crystal	symmetry	case	method	remark	result
tetragonal Ir$_{8}$Ru(110) surface	I4/mmm, No. 139	17.2 Å thick layer	HISS	-	density of states within about 0.2 eV of the Fermi level 0.654 states/eV per atom
trigonal Zn$_{6}$RuCa$_{2}$(0001) surface	P-3m1, No. 164	11.6 Å thick layer	HISS	-	density of states within about 0.2 eV of the Fermi level 0.422 states/eV per atom
Ag2Te3	Immm	(001) surface, 14.9 Å film	MS-B86bl	-	density of states within about 0.2 eV of the Fermi level 0.304 states/eV per atom
tetragonal NiNb$_{2}$(100) surface	I4/mcm, No. 140	6.2 Å thick layer	HSEsol	-	density of states within about 0.2 eV of the Fermi level 0.863 states/eV per atom
Pd₂SrBaP₂	P-3m1, trigonal	-	hybrid DFT (HSE06)	-	density of states within about 0.2 eV of the Fermi level 0.279 states/eV per atom
tetragonal Cu$_{2}$Pt$_{2}$Y(100) surface	I4/mmm, No. 139	3.7 Å thick layer	hybrid DFT (HSE06)	doubtful	density of states within about 0.2 eV of the Fermi level 0.444 states/eV per atom
tetragonal Zn$_{5}$NiTi$_{2}$(100) surface	I4/mmm, No. 139	5.7 Å thick layer	DFT (r2SCAN)	-	density of states within about 0.2 eV of the Fermi level 0.785 states/eV per atom
Ca6IrAg5	Cmmm	(100) surface, 7.6 Å film	N12	doubtful	density of states within about 0.2 eV of the Fermi level 0.463 states/eV per atom
monoclinic CuYSi$_{3}$(110) surface	P2/m, No. 10	8.4 Å thick layer	DFT (r2SCAN)	-	density of states within about 0.2 eV of the Fermi level 0.216 states/eV per atom
orthorhombic niobium (Nb)	Cccm, No. 66	-	GAM	-	density of states within about 0.2 eV of the Fermi level 1.055 states/eV per atom
CePdAl3	I4mm	-	hybrid DFT (HSE06)	-	density of states within about 0.2 eV of the Fermi level 0.446 states/eV per atom
tetragonal NbY$_{4}$N$_{5}$(100) surface	I4, No. 79	11.2 Å thick layer	hybrid DFT (HSE06)	-	density of states within about 0.2 eV of the Fermi level 0.216 states/eV per atom
trigonal Sn$_{2}$CuAuPd	P3m1, No. 156	-	DFT-PBEsol	-	density of states within about 0.2 eV of the Fermi level 0.322 states/eV per atom; shear modulus (Hill average) 22.16 GPa; Young's modulus (Hill average) 62.41 GPa; elastic constant C11 142.1 GPa; elastic constant C12 114.2 GPa; elastic constant C13 79.90 GPa
Nb4B2SnGe	P-6m2	(11-20) surface, 6.5 Å film	r2SCAN+SOC	-	density of states within about 0.2 eV of the Fermi level 0.551 states/eV per atom
hexagonal Pd$_{2}$AsTe(11-20) surface	P-6m2, No. 187	6.0 Å thick layer	WC	-	density of states within about 0.2 eV of the Fermi level 0.508 states/eV per atom
silver (Ag)	-	(311)-cut slab, with a thickness of about 10 Å	DFT-PBEsol	-	density of states within about 0.2 eV of the Fermi level 0.281 states/eV per atom
HfTiCoIn	P4mm	(110) surface, 6.3 Å film	DFT-PBEsol	-	density of states within about 0.2 eV of the Fermi level 0.831 states/eV per atom; largest spin moment on one atom 0.000 μB
orthorhombic WTi(010) surface	Cmme, No. 67	6.8 Å thick layer	DFT (r2SCAN)	-	density of states within about 0.2 eV of the Fermi level 1.629 states/eV per atom
cubic CaLi$_{2}$Ge(110) surface	Fm-3m, No. 225	11.6 Å thick layer	SCAN+rVV10	-	density of states within about 0.2 eV of the Fermi level 0.192 states/eV per atom
trigonal Al$_{2}$AgAu$_{2}$La(10-10) surface	P-3m1, No. 164	11.5 Å thick layer	r2SCAN+SOC	-	density of states within about 0.2 eV of the Fermi level 0.548 states/eV per atom
Ba3In2Ge2	Immm	-	DFT-PBEsol	-	density of states within about 0.2 eV of the Fermi level 0.476 states/eV per atom
Sn3P4	R-3m	(11-20) surface, 4.1 Å film	DFT-PBEsol	doubtful	density of states within about 0.2 eV of the Fermi level 0.391 states/eV per atom
Pd2InAl	P4/mmm	(110) surface, 8.6 Å film	DFT (r2SCAN)	-	density of states within about 0.2 eV of the Fermi level 0.346 states/eV per atom
tetragonal ScLa$_{2}$Te$_{2}$S$_{2}$(100) surface	I4/mmm, No. 139	9.5 Å thick layer	DFT (r2SCAN)	-	density of states within about 0.2 eV of the Fermi level 0.676 states/eV per atom